| Compound | Symmetry | System | Theory | Result | experiment |
|---|---|---|---|---|---|
| AuBS$_{2}$ | C2/c, No. 15 | hole-type charge carriers | HSE06 + SOC | maximum power factor divided by relaxation time at 300 K 8.0 ×10¹⁰ W/(m K² s); maximum power factor divided by relaxation time at 600 K 21 ×10¹⁰ W/(m K² s); maximum power factor divided by relaxation time at 900 K 34 ×10¹⁰ W/(m K² s) | - |
| CK$_{3}$O$_{8}$V | Cm, No. 8 | - | DFT-r2SCAN | specific heat c$_{v}$ at 298 K 0.764 J/g·K | - |
| La$_{2}$S$_{3}$ | Pnma, No. 62 | - | r²SCAN and r²SCAN+rVV10 | high-frequency dielectric constant 6.89; ionic dielectric constant ε$_{ion}$ 11.6; real part of the refractive index 2.62; Δn 0.041; electronic zero-frequency reflectivity R(0) 0.201; electronic polarizability 19.7 Å³ per formula unit | La2S3 (phase not stated): refractive index 2.85 (at 589 nm, only one index listed); La2S3 (γ, Th3P4-defect structure, I-43d): electronic permittivity 7 |
| BaSSrTe | R3m, No. 160 | - | r²SCAN+rVV10 and r²SCAN | elastic stiffness C11 70.2 GPa; elastic stiffness C12 22.6 GPa; elastic stiffness C13 29.6 GPa; elastic stiffness C33 65.1 GPa; elastic stiffness C44 33.7 GPa; elastic stiffness C14 10.3 GPa | - |
| EuSO4 | Pnma | - | DFT-r2SCAN | V/N 12.8 Å^3/atom | - |
| Br$_{5}$Nd$_{3}$S$_{2}$ | Pnma, No. 62 | - | r²SCAN+rVV10 and r²SCAN | frequency ω of the strongest infrared-active mode 238 cm-1; intensity of the strongest infrared line 645 km/mol; total infrared intensity 2594 km/mol; maximum polar-mode LO frequency ω$_{LO}$ 325 cm-1 | - |
| BeGeN$_{2}$ | Pna2$_{1}$, No. 33 | - | DFT-r2SCAN | largest linear electro-optic coefficient 0.63 pm/V; max. electro-optic FOM (n³r) 7.11 pm/V; largest n³r divided by the dielectric constant along the field 0.73 pm/V | - |
| Ba6BiP3 | P21/m | - | DFT-HSE06 | high-frequency dielectric constant 7.24; real part of the refractive index 2.69; Δn 0.096; electronic zero-frequency reflectivity R(0) 0.210; electronic polarizability 64.7 Å³ per formula unit | - |